Bi8In3AlNb4O28 in P2/m by hybrid DFT (HSE06) → calculated SOC-corrected band gap 2.56 eV, crystallographic density D_x 8.00 g/cm^3, formation energy ΔE_cp relative to the most competing phases 68 meV atom⁻¹
Gd16Bi15AlO48 in R3 by hybrid DFT (HSE06) → calculated SOC-corrected band gap 3.55 eV
Mg4Cd8Zn4OTe15 in P1 by HSEsol → calculated SOC-corrected band gap 1.07 eV, crystallographic density D_x 5.44 g/cm^3, formation energy ΔE_cp relative to the most competing phases 103 meV atom⁻¹
Mg32TaNb15O72 in P3 by hybrid DFT (HSE06) → calculated SOC-corrected band gap 5.27 eV
Mg8InAl15Ge8N32 in I-4 by r2SCANh → calculated SOC-corrected band gap 4.45 eV, crystallographic density D_x 4.07 g/cm^3, formation energy ΔE_cp relative to the most competing phases 43 meV atom⁻¹
TiGe16Si15S48 in P1 by hybrid DFT (HSE06) → calculated SOC-corrected band gap 2.31 eV
Ba15SrTi24O64 in Cm by hybrid DFT (HSE06) → calculated SOC-corrected band gap 4.33 eV
Sr3HgGa8(SeO3)16 in P1 by hybrid DFT (HSE06) → calculated SOC-corrected band gap 4.17 eV, crystallographic density D_x 4.79 g/cm^3, formation energy ΔE_cp relative to the most competing phases 3 meV atom⁻¹
Li15TlTa16O48 in P-1 by r2SCANh → calculated SOC-corrected band gap 2.97 eV, crystallographic density D_x 7.19 g/cm^3, formation energy ΔE_cp relative to the most competing phases 134 meV atom⁻¹
WTe3O12 in P-1 by hybrid DFT (HSE06) → calculated SOC-corrected band gap 3.58 eV
Bi17In6AsO36 in P1 by r2SCANh → calculated SOC-corrected band gap 2.94 eV, crystallographic density D_x 8.26 g/cm^3
Ca7HgGe16O40 in P1 by hybrid DFT (HSE06) → calculated SOC-corrected band gap 4.21 eV, crystallographic density D_x 5.17 g/cm^3, formation energy ΔE_cp relative to the most competing phases 11 meV atom⁻¹
(SeF6)11(TeF6) in P-3 by hybrid DFT (HSE06) → calculated SOC-corrected band gap 6.49 eV
Ba12La7LuTi8Nb8O60 in P3m1 by hybrid DFT (HSE06) → calculated SOC-corrected band gap 4.05 eV
LuGa11Si36C36N12 in Cm by hybrid DFT (HSE06) → calculated SOC-corrected band gap 3.54 eV
Ag8Hf4SbO4(PO4)7 in P1 by r2SCANh → calculated SOC-corrected band gap 2.92 eV, crystallographic density D_x 5.34 g/cm^3, formation energy ΔE_cp relative to the most competing phases 64 meV atom⁻¹
Y17Ir6SbO36 in P1 by r2SCANh → calculated SOC-corrected band gap 3.06 eV, crystallographic density D_x 6.94 g/cm^3, formation energy ΔE_cp relative to the most competing phases 104 meV atom⁻¹
Ba8Bi15AsO48 in P312 by hybrid DFT (HSE06) → calculated SOC-corrected band gap 2.69 eV
Mg26GeSe27 in Fm-3m by r2SCANh → calculated SOC-corrected band gap 2.87 eV, crystallographic density D_x 4.26 g/cm^3, formation energy ΔE_cp relative to the most competing phases 21 meV atom⁻¹
La17Bi6ScO36 in P1 by r2SCANh → calculated SOC-corrected band gap 3.54 eV, crystallographic density D_x 6.58 g/cm^3
Lu15AlO16Se8 in Cm by r2SCANh → calculated SOC-corrected band gap 2.68 eV, crystallographic density D_x 9.17 g/cm^3, formation energy ΔE_cp relative to the most competing phases 40 meV atom⁻¹
Zr7GeO16 in P1 by hybrid DFT (HSE06) → calculated SOC-corrected band gap 5.31 eV
Sc15Ta16SbO64 in C2 by hybrid DFT (HSE06) → calculated SOC-corrected band gap 3.72 eV
La15BiGa16O48 in R32 by hybrid DFT (HSE06) → calculated SOC-corrected band gap 4.25 eV, crystallographic density D_x 7.39 g/cm^3, formation energy ΔE_cp relative to the most competing phases 27 meV atom⁻¹
Cu16Mo8O31S in P1 by r2SCANh → calculated SOC-corrected band gap 1.94 eV, crystallographic density D_x 4.73 g/cm^3, formation energy ΔE_cp relative to the most competing phases 62 meV atom⁻¹
Zn8MoTe7O32 in C2 by r2SCANh → calculated SOC-corrected band gap 2.86 eV, crystallographic density D_x 6.36 g/cm^3, formation energy ΔE_cp relative to the most competing phases 3 meV atom⁻¹
Ba8Sr8PbTi15O48 in Imm2 by r2SCANh → calculated SOC-corrected band gap 3.16 eV, crystallographic density D_x 5.79 g/cm^3, formation energy ΔE_cp relative to the most competing phases 19 meV atom⁻¹
Rb24BaCd7I40 in I-4m2 by HSEsol → calculated SOC-corrected band gap 3.37 eV, crystallographic density D_x 4.20 g/cm^3, formation energy ΔE_cp relative to the most competing phases 36 meV atom⁻¹
BaCa23Ti4O32 in Cmmm by r2SCANh → calculated SOC-corrected band gap 4.60 eV, crystallographic density D_x 3.45 g/cm^3, formation energy ΔE_cp relative to the most competing phases 45 meV atom⁻¹
Y16Zr15GeO56 in R-3m by hybrid DFT (HSE06) → calculated SOC-corrected band gap 4.40 eV
Ag4In4(TeO4)(SeO4)7 in Cm by r2SCANh → calculated SOC-corrected band gap 2.24 eV, crystallographic density D_x 4.89 g/cm^3, formation energy ΔE_cp relative to the most competing phases 28 meV atom⁻¹
Y3Cu4ScW8O32 in C2 by hybrid DFT (HSE06) → calculated SOC-corrected band gap 2.32 eV, crystallographic density D_x 7.22 g/cm^3, formation energy ΔE_cp relative to the most competing phases 53 meV atom⁻¹